Simulation summary

AgNb(AsO4)2 (#164) by r2SCAN => formation energy per atom -1.6 eV atom⁻¹